[optB88-vdW on rev-vdW-DF2 geometries] Cu(100) (clean surface), ordered monolayer of the thiol C10H5F17S (R-SH → RS* + ½ H2, R = 1H,1H,2H,2H-perfluorodecyl), coverage 2.25 molecules nm⁻², 1 per surface cell (remark: not checked against measurements; without the metal adatoms that real thiolates bind): SAM formation energy per molecule vs the unfunctionalized surface and gas-phase precursor (negative if exothermic) = -2.44 eV